DFT results

Compound	System	Functional	Remark	Result
cubic YPd<sub>3</sub>(100)/tetragonal MgF<sub>2</sub>(100) interface	-	r2SCAN+rVV10	-	shortest nearest-neighbor distance across the interface 2.26 Å; interfacial dipole shift -0.22 eV
Fm-3m Li2Se(111) on R-3c Ga2O3(0001)	-	r2SCAN+rVV10	-	interface separation energy 1.38 J m⁻²; shortest nearest-neighbor distance across the interface 1.89 Å; interfacial dipole shift -1.06 eV
TiO<sub>2</sub>(101) [I4<sub>1</sub>/amd] on top of cubic CdSe(110)	-	r2SCAN+rVV10 with HSE06 band edges	-	valence band offset E<sub>v</sub>(TiO<sub>2</sub>) − E<sub>v</sub>(CdSe) -2.43 eV; conduction band offset E<sub>c</sub>(TiO<sub>2</sub>) − E<sub>c</sub>(CdSe) -0.22 eV
ScCu on AlAs(001)	-	r²SCAN	-	interfacial energy -0.16 J m⁻²
tetragonal Ta<sub>2</sub>Si(112)/rhombohedral Ga<sub>2</sub>O<sub>3</sub>(0001) interface	-	r2SCAN+rVV10	-	shortest nearest-neighbor distance across the interface 2.15 Å; interfacial dipole shift 0.07 eV
AgMg(110) on ZrO<sub>2</sub>(110) (polar orthorhombic hafnia structure)	-	r2SCAN+rVV10	this method failed a lab check: a work of adhesion's change between two substrates	work of interfacial separation per unit area 1.47 J m⁻²; W<sub>adh</sub> (upper limit 2 × metal surface energy) 1.47 J m⁻²; equilibrium wetting angle θ<sub>eq</sub> 70 °
crystalline W<sub>3</sub>VC<sub>4</sub> on an a-HfO<sub>2</sub> substrate, with 2 O/nm² at the interface	-	r²SCAN	a learned potential made the glass; this method failed its lab check	effective workfunction Φ<sub>eff</sub> 4.833 eV
hexagonal Ti(0001)/rhombohedral CaGa<sub>2</sub>As<sub>2</sub>(10-14) interface	-	r2SCAN+rVV10	this method failed a lab check: work of separation	interface separation energy 2.22 J m⁻²
Mg0.1875Zn0.8125O/ZnO on GaN(10−10)	-	HSE06 + spin-orbit coupling	this method failed a lab check: barrier for holes	valence band offset E<sub>v</sub>(Mg<sub>0.1875</sub>Zn<sub>0.8125</sub>O) − E<sub>v</sub>(ZnO) -0.139 eV
Si(001)/PtSi(001) heterointerface with Ga atoms occupying Si sites	0.84·10¹⁴ at./cm²	r²SCAN	the Fermi level reaches a band edge; an idealized interface; this method failed its lab check	ΔSBH for electrons (doped − undoped) -0.01 eV
Fe-for-Al or Fe-for-Ga substitution at the heterointerface of Al<sub>0.25</sub>Ga<sub>0.75</sub>As on (001)-oriented GaAs	1.56·10¹⁴ at./cm²	r²SCAN	-	relative energy (Ga site in bulk-like Al<sub>0.25</sub>Ga<sub>0.75</sub>As vs. main interface site) 0.01 eV; relative energy (Al site in bulk-like Al<sub>0.25</sub>Ga<sub>0.75</sub>As vs. main interface site) 0.01 eV
NiSi in contact with Si(001), with Se segregated at the interface	-	r²SCAN	-	interfacial energy 1.30 J m⁻²
tetragonal YSi<sub>2</sub>(103)/orthorhombic SiSe<sub>2</sub>(100) interface	-	r2SCAN+rVV10	this method failed a lab check: work of separation	interface separation energy 0.28 J m⁻²
Fd-3m Fe3O4(100) on Cmcm ZrSi2(010)	-	r2SCAN+rVV10	-	interface separation energy 2.06 J m⁻²; shortest nearest-neighbor distance across the interface 2.05 Å; Φ(Fe<sub>3</sub>O<sub>4</sub>) − Φ(ZrSi<sub>2</sub>) -0.13 eV
junction between SrHfO<sub>3</sub> and LaScO<sub>3</sub> on BaZr<sub>0.5</sub>Ti<sub>0.5</sub>O<sub>3</sub>(001)	-	a dielectric-dependent hybrid + spin-orbit coupling	this method failed a lab check: barrier for electrons	conduction band offset E<sub>c</sub>(LaScO<sub>3</sub>) − E<sub>c</sub>(SrHfO<sub>3</sub>) 0.197 eV
cubic LaNi<sub>2</sub>(111)/cubic MgPd(111) interface	-	r2SCAN+rVV10	-	shortest nearest-neighbor distance across the interface 2.49 Å
Tl(0001) on Mo<sub>2</sub>C(101) (ζ-Fe2N type)	-	r2SCAN+rVV10	-	equilibrium interfacial distance d<sub>0</sub> 2.13 Å
epitaxial SrF<sub>2</sub>/Si(111) interface	-	r2SCAN+rVV10	an idealized interface; not checked against measurements	inverse interface capacitance (electronic response only) 3.0 m²/F; ΔEOT (frozen ions) 1.0 Å
tetragonal TmOI(001)/tetragonal Cu<sub>2</sub>CdSnS<sub>4</sub>(001) interface	-	r2SCAN+rVV10	-	interface separation energy 0.33 J m⁻²; shortest nearest-neighbor distance across the interface 3.30 Å; interfacial dipole shift -0.43 eV
PtSn in contact with Si(001)	-	r²SCAN	-	interfacial energy 0.51 J m⁻²
orthorhombic CuTe(001)/monoclinic NdCuS<sub>2</sub>(011) interface	-	r2SCAN+rVV10	-	shortest nearest-neighbor distance across the interface 3.19 Å; interfacial dipole shift -0.17 eV
H-phase Ti<sub>2</sub>AlN(0001)/cubic HfRu(111) interface	-	r2SCAN+rVV10	-	interface separation energy 4.85 J m⁻²; shortest nearest-neighbor distance across the interface 2.34 Å; Φ(Ti<sub>2</sub>AlN) − Φ(HfRu) 0.69 eV
In0.1875Al0.8125As/In0.4375Al0.5625As on InP(110)	-	HSE06 + spin-orbit coupling	-	conduction band offset E<sub>c</sub>(In<sub>0.4375</sub>Al<sub>0.5625</sub>As) − E<sub>c</sub>(In<sub>0.1875</sub>Al<sub>0.8125</sub>As) -0.234 eV; valence band offset E<sub>v</sub>(In<sub>0.1875</sub>Al<sub>0.8125</sub>As) − E<sub>v</sub>(In<sub>0.4375</sub>Al<sub>0.5625</sub>As) -0.053 eV; calculated energy gap of In<sub>0.1875</sub>Al<sub>0.8125</sub>As 1.784 eV; calculated energy gap of In<sub>0.4375</sub>Al<sub>0.5625</sub>As 1.497 eV
P213 CoSi(110) on Cmcm CaAg(111)	-	r2SCAN+rVV10	-	interface separation energy 2.12 J m⁻²; shortest nearest-neighbor distance across the interface 2.47 Å; Φ(CoSi) − Φ(CaAg) 1.92 eV